Computed values

Calculations on the (110) surface of Pb5Se4Te (space group C2/m) (8.2 Å film) with hybrid DFT (HSE06) yield a calculated E$_{gap}$ of 1.4 eV.
With DFT-PBE, we obtain for the (100) surface of MgPbO2 (space group P4/nmm) (6.4 Å film) an ionization energy of 5.5 eV.
With DFT (r2SCAN), we obtain for substitutional indium on the tin site in ordered Sn$_{0.25}$Si$_{0.75}$ (space group No. 166) (1/8 substitution) a substitution energy of 0.3 eV.
With HSE06@PBE, we obtain for ordered Mg$_{0.5}$Zn$_{0.5}$S$_{0.5}$Se$_{0.5}$ (space group No. 160) a calculated minimum direct band gap of 2.723 eV.
With DFT-PBE, we obtain for a (0 0 1)-oriented Ni$_4$Fe$_3$ surface (space group No. 12) (11.6 Å thick layer) a mean NN distance of 2.448 Å, a film thickness measured between the outermost atomic centers of 10.53 Å and a min. internuclear distance of 2.405 Å.
Calculations on Al$_2$Co (space group No. 139) with PET-OMat-S (machine-learned potential) yield a softest optical mode frequency at q = 0 (negative if unstable) of 218.6 cm⁻¹.
With DFT (r2SCAN), we obtain for ZrScAgHg5 (space group Amm2) a formation energy of -0.2 eV/atom.
Calculations on the (100) surface of TiTaSiGe (space group Pmn21) (3.5 Å film) with revPBE yield a work function φ of 3.9 eV.
Calculations on a (1 1 0)-oriented B2 CsH surface (21.8 Å thick layer) with PBE+D3(BJ) yield a calculated E$_{gap}$ of 2.2 eV. In the lab, CsH (Fm-3m) shows a band gap of 4.4 eV (at zero pressure).
With optB88-vdW, we obtain for a (11$\bar{2}$0)-oriented CuNi surface (space group No. 187) (8.6 Å thick layer) (remark: doubtful) a magnetic moment of 0.1 μ_B/atom.
Calculations on Au$_6$AsPS$_6$ (space group No. 146) with DFT-PBEsol yield a m$_h$* (harmonic average over directions) of 0.918 m_e, a G$_{VRH}$ of 10.52 GPa, a Young's modulus (Voigt–Reuss–Hill average) of 28.72 GPa, a highest zone-center phonon frequency of the computed cell of 410.3 cm⁻¹, an E$_{mix}$ (ref. Au$_3$AsS$_3$ and Au$_3$PS$_3$, both R3c) of 0.770 meV atom⁻¹ and a VRH Poisson's ratio of 0.365.
With DFT-PBE, we obtain for Se substituting for As (site 6 of 6) in InAl3PAs3 (space group Cm) (1 in 18) a lattice parameter a of 7.105 Å, a unit-cell parameter b of 4.103 Å, a unit-cell edge length c of 26.83 Å, a mean distance between the dopant and its 4 nearest neighbours of 2.585 Å and a volume change per atom of 0.575 %.
With MACE-MPA-0+D3(BJ) (machine-learned potential), we obtain for ScSbSe$_2$Te (space group No. 160) a bulk modulus B$_0$ of 40 GPa.
With HSE06@PBE, we obtain for the (0001) surface of beta-Si3N4 (space group P63/m) (7.3 Å film) a calculated E$_{gap}$ of 3.4 eV. Experiment gives bulk Si3N4 (γ, spinel, Fd-3m) a band gap of 5.05 eV.
With DFT-PBEsol, we obtain for Ca3Ag3P2As (space group P-62m) a calculated E$_{gap}$ of 0.0 eV.
With DFT-PBE, we obtain for the (11-20) surface of NiHg2CdPb2 (space group R-3m) (4.6 Å film) (remark: doubtful: it includes the strain energy of another functional's geometry) a γ$_{surf}$ of 0.6 J m-2.
With DFT (r2SCAN), we obtain for substitutional phosphorus on the nitrogen site in Ti$_2$CN (space group No. 141) (1/8 substitution) an average DOS within approximately ±0.4 eV of the Fermi level of 0.298 states/eV per atom.
With DFT (r2SCAN), we obtain for a (10$\bar{1}$0)-oriented wurtzite AlAs surface (space group No. 186) (10.4 Å thick layer) a conduction band minimum below the vacuum level of 3.7 eV. When AlAs (zincblende, F-43m) is measured, the electron affinity is 3.5 eV (298 K).
With rSCAN, we obtain for NbSi$_2$ (space group No. 151) an average DOS within approximately ±0.4 eV of the Fermi level of 0.302 states/eV per atom.
With DFT-PBEsol, we obtain for Ru$_5$W$_4$Ti (space group No. 123) an average DOS within approximately ±0.4 eV of the Fermi level of 0.849 states/eV per atom.
Calculations on a neutral tin vacancy in ordered MgSn$_{0.5}$Ge$_{0.5}$O$_3$ (space group No. 146) (vs. pure elements, 40 atoms/cell) with DFT-PBE yield a defect formation enthalpy ΔH$_f$ of 9.8 eV.
Calculations on PbSi2CGe2 (space group Cm) with PET-OMat-S (machine-learned potential) yield a bulk modulus B$_0$ of 69 GPa.
With DFT-PBEsol, we obtain for a (1 0 0)-oriented Cu2Sb-type AlMnGe surface (9.6 Å thick layer) a magnetic moment of 0.7 μ_B/atom.
Calculations on ordered Cd$_{0.2}$Zn$_{0.8}$Se (space group No. 8) with r²SCAN+rVV10 yield a CBM effective mass of 0.12 m_e.